When the Ru monomer at an A step (square microfacet) on Ru(0001), with Sb at every third edge site is calculated with RPBE (remark: the same calculation in r2SCAN+rVV10 missed its lab check on barriers; the adatom is metastable, as it's lower once it enters or rearranges the surface; functionals disagree on its spin; the added element's arrangement is assumed), the Ea for step descent by exchange (initial state at the upper step edge) is 0.448 eV and the saddle-point energy for step descent by exchange relative to the terrace-diffusion saddle point is 0.023 eV.